First-principles data

compound	symmetry	case	theory	remark	result
polar Pca2₁ phase of ZrO2 with 6.25 cat.% Gd and F on 3.12% of anion sites	-	zero stress, one Zr30Gd2O62F2 SQS supercell, coherent switching, oxygen moving across the cation planes, Pbcm pathway	PBEsol	the same calculation in r2SCAN+rVV10 missed its lab check; real films switch at far lower fields	intrinsic switching field from the maximum slope of the energy path, forward 14.9 MV/cm; Ec (intrinsic, max. path slope, backward) 14.4 MV/cm
amorphous In-Ga-Zn oxide (In:Ga:Zn = 4:1:1)	-	O atom (bonded to 3 In and 1 Zn; 3.22 Å from the defect) at interstitial H (charge +1; as a hydroxyl; nearest metals Ga at 2.4 Å, In at 2.7 Å, In at 2.7 Å, Ga at 2.9 Å and Ga at 3.1 Å)	LAK on r2SCAN geometries	such values missed their lab check; a learned potential made the glass	C_Q(¹⁷O) 2.94 MHz
reaction Mo((CH3)3CN)(N(CH3)2)* → Mo((CH3)3CN)* + N(CH3)2* on Si-terminated Mo5Si3(110)	-	-	rev-vdW-DF2	this method missed its lab check; a ligand is bound by another atom than usual; the barrier may be too low, as DFT didn't follow the whole path	Ea from the adsorbed reactant 0.93 eV
uncovered (-111) face of HfO2 in the monoclinic phase	-	one impact of a neutral 50 eV Ar atom, incident along the normal, aimed at a point 0.1 Å from the highest atom, which is O, on a line that passes 0.10 Å from O at the top and 1.82 Å from Hf 0.9 Å below the top, slab at 0 K	r2SCAN+rVV10 on r2SCAN geometries	not checked against measurements; one trajectory, not a mean	total-energy difference, final state (relaxed slab, departed species at rest) minus initial state (undisturbed slab, free projectile) 1.42 eV
gas-phase reaction SiMe3(StBu) → SiMe3 + StBu	-	-	PBE0-D3(BJ)	-	Si-S bond distance to the departing ligand in the reactant complex 2.149 Å; total Wiberg-Mayer bond order to the leaving ligand 0.95; relaxed force constant of the cleaved bond, before cleavage 223 N/m; Σq_Bader over the atoms of the leaving ligand, reactant state -0.71 e; electronic dissociation energy with fragments kept at their geometries in the reactant 374 kJ mol⁻¹
HI on the (111) surface of iridium	-	-	r2SCAN+rVV10//rev-vdW-DF2	the same calculation in rev-vdW-DF2 missed its lab check; some starts fell apart, so it may be short-lived	surface binding energy of the adsorbate, Eb (negative if bound) -0.86 eV
bare Ru(0001)	-	ordered monolayer of the phosphonic acid C11H26NO3P (R-PO(OH)2 → RPO3H* + ½ H2, R = 11-aminoundecyl), 4.54 molecules per nm², 2 per cell	optB88-vdW on rev-vdW-DF2 geometries	this kind of calculation missed its lab check; such changes were mostly too negative; noisy by about 0.05 eV	coating-induced work function change -2.95 eV
gas-phase reaction AsH2(NCO) → AsH + HNCO	-	-	PBE0-D3(BJ)	not checked against measurements	reaction enthalpy at 298 K 137.6 kJ mol⁻¹; reaction entropy ΔSr (298 K, 1 bar) 137 J/(mol K)
HCl adsorbed on α-cristobalite SiO2(101) with 4.9 Cl per nm²	-	coverage 0.61 per nm², intact	rev-vdW-DF2//r2SCAN+rVV10	not checked against measurements	adsorption energy, negative when adsorption is favourable -0.15 eV
electron-impact fragmentation of HfCl3(NH2) gas into the cation HfCl2(NH2)⁺ and the atomic anion Cl⁻	-	-	B2GP-PLYP-D3(BJ)//ωB97X-D3(BJ)	not checked against measurements	thermochemical threshold Eth(0 K) 8.87 eV
H-terminated Si(100)-(2×1), one H per surface dimer atom	-	reaction Si-H* + Si3H8 → Si-SiH2(SiH3)* + SiH4, 1.18 nm² of surface per supercell	ωB97M-V//r2SCAN+rVV10	not checked against measurements	reaction energy to the adsorbed products, relative to the separated reactants -0.53 eV; energy of the separated products relative to the separated reactants -0.37 eV; ΔE_des (gaseous product) 0.16 eV
W	Im-3m	iridium on the tungsten sublattice at the γus configuration for (110) slip by 1/2[1-11]	RPBE on r2SCAN geometries	not checked against measurements	segregation energy at the site closest to the fault plane (negative = bound) -1.019 eV
RhAl	Pm-3m	free-standing 1.84 nm diameter [100] nanowire, 60 atoms per repeat, as Al30Rh30	r2SCAN	-	average bond length change upon relaxation from the ideal cut -0.5 %; maximum internuclear distance across the wire 17.7 Å
monoclinic P21/c ZrO2 with 6.25% cation-site Sb doping and 1.56% of O sites vacant for charge compensation	-	σ = 0, single SQS configuration, Zr30Sb2O63	r2SCAN	not checked against measurements	min(apc, bpc, cpc) 5.165 Å; intermediate axis length of the pseudocubic unit cell 5.250 Å; max(apc, bpc, cpc) 5.342 Å
gas-phase dissociative ionization e⁻ + SiH(OEt)2 → SiH(OEt) + OEt⁺ (rearranged) + 2 e⁻	-	-	B2GP-PLYP-D3(BJ)//ωB97X-D3(BJ)	not checked against measurements	thermochemical threshold Eth(0 K) 9.65 eV
gas-phase reaction GeCl2(py) → GeCl2 + pyridine	-	py: pyridine	a collision-limit estimate on r2SCAN-D4//PBE0-D3(BJ)	not checked against measurements	log10(k∞,max/s⁻¹) at 200 °C 7.3; log10(k∞,max/s⁻¹) at 300 °C 9.2; log10(k∞,max/s⁻¹) at 400 °C 10.6